We ran r2SCAN+rVV10 on rhombohedral Fe2S3 (R-3c) and found that its net magnetic moment is 0.0 μB/atom.